Simulation summary

Formula & Symmetry & Case & Functional & Remark & Result \\
\hline
rutile TiO2 supercell (8 formula units) with 1 Ge substituting for Ti & - & P-1 film, (101) orientation, epitaxially clamped to IrO2 & DD-PBE0 on r2SCAN+rVV10 geometries & not checked against measurements & calculated band gap 3.15 eV \\
wurtzite GaN & P63mc & interstitial Ir, net spin 1 μB at charge 0 and 0 μB at charge -1 & DD-r2SCAN & such values missed their lab check & vertical emission energy if radiative (electron capture at charge 0) 0.21 eV; vertical photoionization energy (electron release from charge -1) 1.47 eV; vertical emission energy if radiative (hole capture at charge -1) 2.22 eV; vertical photoionization energy (hole release from charge 0) 3.48 eV \\
dehydrated amorphous SiO2 with strained, exposed Si sites and 1.4 free OH/nm² & - & C atom (bonded to H and 2 C; one of 3 alike) of intact adsorbed pyridine, θ = 0.69 nm⁻² & HSE06 ΔSCF on r2SCAN+rVV10 geometries & not checked against measurements; one small patch, and a learned potential made the glass; the surface is metastable, as it has a lower form; less sure, as electrons probably drifted into a level that the hole pulls down & core-level C 1s binding-energy shift (relative to C bonded to H and 2 C in gaseous pyridine, 1.39 and 1.39 Å from its heavy neighbours) 1.33 eV \\
gas-phase dissociative ionization e⁻ + GeMe2F2 → GeMeF2⁺ + CH3 + 2 e⁻ & - & - & CCSD(T)//ωB97X-D3(BJ) & not checked against measurements & thermochemical threshold energy at 0 K 11.81 eV \\
Hf-alloyed SrTiO3 perovskite with 1 Hf on the Ti sublattice per 4 formula units & - & coherent (111) film in the P1 phase at +2% in-plane strain, pseudocubic frame with a ≤ b ≤ c & r2SCAN+rVV10 & not checked against measurements; for one orientation of the dopants; omits the quantum motion that keeps real SrTiO3 non-polar; includes local shifts around the defects & mean polar displacement of Ti along a 0.069 Å; mean polar displacement of Ti along b 0.066 Å; mean polar displacement of Ti along c 0.092 Å \\
wz-AlN with a cation-site Er concentration of 4.17% & - & σ = 0, single SQS configuration, Al46Er2N48 & LDA & not checked against measurements & lattice constant a 3.115 Å; lattice constant c 4.969 Å \\
wz-GaN with a cation-site La concentration of 8.33% & - & (0001) film, biaxial strain ε = -3%, one Ga44La4N48 quasirandom cell, lowest-lying unconstrained +P to −P path found, 48 f.u. & HSE06 on r2SCAN+rVV10 geometries & not checked against measurements & switching barrier 83.2 meV per formula unit \\
fluorinated (-111) facet of m-HfO2 carrying 18.3 F per square nanometre & - & ligand transfer F* + SiCl4 → Cl* + SiFCl3, which hands Cl to a top Hf atom (originally bonded to 5 F and 3 O), 1.31 nm² surface cell & r2SCAN+rVV10 & this method missed its lab check on barriers; other bonds change too; the product has a lower form; the starting site has a lower form; the surface is metastable, as it has a lower form & overall barrier (largest rise from any state to a later one, desorption included) 1.20 eV \\
VSi2 & P6222 & randomly placed Si vacancies, 3.2 per 100 lattice sites, or 5% of the Si sites, atoms at rest, averaged over directions & LDA + Kubo-Greenwood on PBEsol geometries & not checked against measurements; the host has few or slow carriers, so it may be off severalfold & residual resistivity 127 μΩ cm; residual resistivity per defect concentration 40 μΩ cm per % of sites \\
mono-H-terminated Si(100)-(2×1) (one H bonded to each dimer atom) & - & etch step H2O2(g) → H2O (near the surface, with no covalent bond to it) + O (on the site's own Si and its neighbour Si), with the surface's Si-Si (the named bond) parted (the first reaction of H2O2 near the Si-Si dimer bond of (*Ge)(*Si)(*SiH)SiH; Ge in place of one of the site's Si neighbours), 1.18 nm² surface cell & transition-state theory on HSE06-D3(BJ)//r2SCAN+rVV10 & r2SCAN+rVV10 missed its lab check on barriers; another bond may react more easily & log10 of the rate of crossing the barrier in s⁻¹ (from the gas at 1 Torr, per free site, 25 °C) -13.2; log10 of the rate of crossing the barrier in s⁻¹ (from the gas at 1 Torr, per free site, 250 °C) -6.4; log10 of the rate of crossing the barrier in s⁻¹ (from the gas at 1 Torr, per free site, 600 °C) -2.6; log10 of the rate constant of crossing the barrier in s⁻¹ (from the adsorbed state, 25 °C) -6.1; log10 of the rate constant of crossing the barrier in s⁻¹ (from the adsorbed state, 250 °C) 1.7 \\
amorphous InGaZnO4 & - & O atom (bonded to 2 Ga and 1 Zn; 3.91 Å from the defect) at an O vacancy (charge 0; the missing O was bonded to 2 In and 1 Ga; nearest metals In at 1.4 Å, Ga at 1.7 Å, In at 2.2 Å, Ga at 3.7 Å and Ga at 3.7 Å) & r2SCAN & not checked against measurements; a learned potential made the glass; with the core hole its sign may differ & initial-state O 1s binding-energy shift (relative to its element's mean in the defect-free film) -0.13 eV; initial-state O 1s binding-energy shift (relative to the same atom without the defect) 0.10 eV \\
EtNH2 adsorbed on hydroxylated α-Al2O3(0001), with 15.3 bridging OH per nm² & - & coverage 0.73 per nm², intact & RPBE-D3//r2SCAN+rVV10 & not checked against measurements & adsorption energy (negative if bound) -0.63 eV \\